DFT results

| formula | space group | case | method | remark | result |
|---|---|---|---|---|---|
| Zr5Al | Cmmm | (010) surface | r2SCAN | on (010), next to Zr | r2SCAN dissociative adsorption energy of H2 (adjacent fragments) -1.52 eV |
| B1 O4 Ta1 | I41/amd, #141 | - | r2SCAN | - | high-frequency dielectric constant 4.78; frequency of the lowest Γ-point optical mode 162 cm-1; highest Γ-point phonon frequency including LO–TO splitting 1163 cm-1 |
| B6 Nb1 Sc2 (10-10) surface | P6/mmm, #191 | - | r2SCAN | - | work function 3.81 eV |
| Br1 Cd8 Se32 Zn24 | R3m, #160 | no spin | r2SCAN | - | atomic volume 24.3 Å³/atom |
| Zr2InC MAX phase | P63/mmc | (0001) surface | RPBE | on the Zr side of (0001), nearest to Zr | dissociative adsorption barrier of gas-phase N2 (RPBE) 0.04 eV |
| Li4 S8 Zr3 | P4132, #213 | - | r2SCAN | - | compression modulus 45 GPa |
| Al3 Ca1 Mg1 (112) surface | I-4m2, #119 | - | r2SCAN | - | work function 3.97 eV |
| Ga6 Li1 Ni6 | P6/mmm, #191 | - | r2SCAN | - | total magnetic moment per atom 0.00 μB per atom |
| K2 O9 Si3 Ti1 | P63/m, #176 | - | DD-r2SCANH | - | DD-r2SCANH minimum direct gap minus fundamental gap 0.00 eV |
| Bi7 Cl40 K16 Lu1 | Cm, #8 | - | HSEsol | - | total magnetic moment per atom 0.00 μB per atom |
| In31ZrN32 | Pm-3m | - | r2SCAN | - | total magnetic moment per atom 0.00 μB per atom |
| As4 Be1 Cd1 Ge2 (110) surface | I-4, #82 | - | r2SCAN | - | surface energy σ 0.68 J m⁻² |